First-principles data

1. Nb₆SnBi (Pm3̄, cubic): r²SCAN states at the Fermi level 1.15 per eV per atom
2. BaAgIn3 (Cmcm): r²SCAN nearest neighbours (Ag–In) 2.77 Å, nearest neighbours (Ba–In) 3.63 Å
3. CuMnCrSe₄ (Imma, orthorhombic): r²SCAN net moment 0.86 μB/atom
4. C₂H₅LiS (P2₁/c, monoclinic): r2SCAN+rVV10 hole mass (along a) 2.3 m_e, hole mass (along b) 3.6 m_e
5. C₁₀H₁₈CdO₉ (C2/c, monoclinic): r2SCAN+rVV10 elastic constant (C11) 21.0 GPa, elastic constant (C12) 10.1 GPa, elastic constant (C13) 9.7 GPa, elastic constant (C22) 41.0 GPa, elastic constant (C23) 13.8 GPa, elastic constant (C33) 35.3 GPa
6. Sc6SnSb2Se3 (C2/m): r²SCAN electrons per atom (filled shells, Sc 3d) 1.9, band centre from the Fermi level (filled shells, Sc 3d) -2.80 eV, electrons per atom (filled shells, Sn 5s) 1.5, band centre from the Fermi level (filled shells, Sn 5s) -7.65 eV, electrons per atom (filled shells, Sn 5p) 3.3, band centre from the Fermi level (filled shells, Sn 5p) -2.04 eV
7. CuMg₂F₆ (P4₂/mnm, tetragonal): r2SCAN+U field gradient Vzz (Cu) 31.8 ×10²¹ V/m², field gradient's asymmetry (Cu) 0.20, quadrupole coupling size (Cu) 169 MHz, highest NQR line (Cu) 85.2 MHz, field gradient Vzz (Mg) -1.13 ×10²¹ V/m², field gradient's asymmetry (Mg) 0.81
8. V2Ru (Cmcm): r²SCAN nearest neighbours (V–V) 2.54 Å, nearest neighbours (V–Ru) 2.58 Å
9. AuSn₄Sb₂ (C2/m, monoclinic): r2SCAN+rVV10 states at the Fermi level per eV per atom of its element (Au 5d) 0.092, states at the Fermi level per eV per atom of its element (Sn 5s) 0.068, states at the Fermi level per eV per atom of its element (Sn 5p) 0.36, states at the Fermi level per eV per atom of its element (Sb 5s) 0.039, states at the Fermi level per eV per atom of its element (Sb 5p) 0.18
10. Ti₃MoN₄ (Pm3̄m, cubic): r²SCAN elastic constant (C11) 595 GPa, elastic constant (C12) 170 GPa, elastic constant (C44) 140 GPa
11. ScZrCoCu (F4̄3m, cubic): r²SCAN plasma frequency 4.41 eV, rms Fermi velocity 4.55 ×10⁵ m/s, resistivity times mean free path 12.0 ×10⁻¹⁶ Ω m², spin polarisation of current 37 %
12. IrZn (P6̄m2, hexagonal): r²SCAN unscreened plasma energy of free electrons 7.22 eV, least unscreened plasma energy over polarisations 6.42 eV, lowest plasmon 14.46 eV, plasmonic quality −ε1/ε2 at 633 nm 0.04, sunlight absorbed by an opaque piece 35 %, daylight through a 10 nm film 24 %